Simulation summary

compound, space group, theory, bulk modulus B [GPa]
MgPdF6, R-3, r²SCAN, 39